DFT results

rhombohedral ZnInPTe (#160) was studied in BLYP, where its frequency of the lowest Γ-point optical mode (negative values denote imaginary frequencies) equals 50.03 1/cm.
Within PET-OMat-S (machine-learned potential), Au2CuSn (Fm-3m) (at 4 GPa) is found to have a frequency of the lowest Γ-point optical mode (negative values denote imaginary frequencies) of 80.51 1/cm.
Co5Al (P-62m) was studied in PET-OMat-S (machine-learned potential), where its frequency of the lowest Γ-point optical mode (negative values denote imaginary frequencies) equals 140.9 1/cm.
monoclinic Sn₂Si₂SbPAs₂ (#5) was studied in PET-OMAD-S (machine-learned potential), where its frequency of the lowest Γ-point optical mode (negative values denote imaginary frequencies) equals 35.86 1/cm.
Within SevenNet-l3i5 (machine-learned potential), monoclinic TiRh₂Al₅ (#8) is found to have a frequency of the lowest Γ-point optical mode (negative values denote imaginary frequencies) of 76.68 1/cm.
rhombohedral Sc₄Ru₂NiGa (#166) was studied in SevenNet-0 (machine-learned potential), where its frequency of the lowest Γ-point optical mode (negative values denote imaginary frequencies) equals 64.07 1/cm.
tetragonal YSc₂GaC (#123) was studied in PBEsol, where its frequency of the lowest Γ-point optical mode (negative values denote imaginary frequencies) equals 89.05 1/cm.
Within MACE-MPA-0 (machine-learned potential), hexagonal AuCoS₂ (#194) is found to have a frequency of the lowest Γ-point optical mode (negative values denote imaginary frequencies) of 39.44 1/cm.
Within rigid-ion Morse (force field), rhombohedral NiZrO₃ (#148) is found to have a frequency of the lowest Γ-point optical mode (negative values denote imaginary frequencies) of 152.6 1/cm.
Within PET-MAD-S 1.6 (machine-learned potential), hexagonal NaCuS (#194) is found to have a frequency of the lowest Γ-point optical mode (negative values denote imaginary frequencies) of 68.56 1/cm.
Within PBEsol, rhombohedral Ni₂AgIn₄ (#166) is found to have a frequency of the lowest Γ-point optical mode (negative values denote imaginary frequencies) of 72.16 1/cm.
tetragonal NaHTe (#129) was studied in LDA, where its frequency of the lowest Γ-point optical mode (negative values denote imaginary frequencies) equals -206.6 1/cm, its photon energy at which the absorption coefficient reaches 10 μm⁻¹ equals 3.464 eV, its power reflection coefficient at 589 nm equals 19.16 %, its real part of the complex refractive index at 589 nm equals 2.555, its k at 589 nm equals 0.052 and its real part of the complex refractive index at 193 nm equals 1.075.